Simulation summary

crystal	space group	system	method	remark	magnetic moment [μB per atom]	observed
trigonal Ce2YScO6	P3m1, no. 156	-	r2SCAN meta-GGA	-	0.20	-
B2 CoTi	-	-	DFT (PBEsol)	doubtful: the run may have ended in a false, metastable or unconverged electronic or spin state	0.00	-
rhombohedral TiBiMn2O6	R3, no. 146	-	DFT (PBEsol)	-	0.10	-
tetragonal Fe6PtCo	P4/mmm, no. 123	-	PW91	-	2.24	-
monoclinic HfTiCr2N4	P2/m, no. 10	-	r2SCAN meta-GGA	doubtful	0.51	-
tetragonal Sr2ZrRuO6	I4/m, no. 87	uniaxial [001] strain of +0.8%	DFT (PBEsol)	-	0.20	-
cubic BaSrFeBiO6	F-43m, no. 216	at 6 gigapascals	DFT (PBEsol)	not the ground state	0.29	-
tetragonal CuSn3O4	P4/mmm, no. 123	-	DFT-LDA	-	0.00	-
MoIn4	Immm	-	WC	-	0.21	-
zeta-Mn2N	Pbcn, no. 60	uniaxial [001] strain of +2.4%	DFT (PBEsol)	-	1.38	-
orthorhombic La2YCr2Pb7	Cmmm, no. 65	-	DFT (PBE)	-	0.61	-
SrFe2P4O14	P-1	spins alternating (001) planes	r2SCAN meta-GGA	-	0.00	-
rhombohedral Mn2STe	R3m, no. 160	sheared by +1.5% between the [0001] and [11-20] axes	DFT (PBE)	-	2.42	-
MgCuAl4O8	F-43m	+2% uniaxial strain along [001]	DFT (PBEsol)	-	0.07	-
orthorhombic MgMn2Se3	Cmcm, no. 63	-	DFT (PBEsol)	-	0.00	-
Cr3CuZn4	Im-3m	-	DFT (PBEsol)	-	0.00	-
trigonal LiCoInF6	P321, no. 150	-	r2SCAN meta-GGA	-	0.33	-
rhombohedral Co2PdNi4	R-3m, no. 166	-	DFT (PBE)	doubtful	0.90	-
rhombohedral Cu2Sc3GaO8	R-3m, no. 166	under biaxial strain of -1.5% in the (11-20) plane	HSE06 hybrid DFT	-	0.14	-
isoferroplatinum (Pt3Fe)	-	-	DFT (PBEsol)	-	1.08	Pt3Fe (disordered, Fm-3m): saturation moment per atom = 1 μB (disordered by plastic deformation, 24.9 at.% Fe)
MnFePd6	P4/mmm	-	DFT (PBEsol)	-	1.09	-
1T-Li2MnO2	-	-	SCAN	-	1.00	-
rhombohedral Co4InP10	R3m, no. 160	-	DFT (PBE)	-	0.00	-
orthorhombic NbMoO5	Amm2, no. 38	uniaxial [001] strain of -1%	DFT (PBE)	-	0.08	-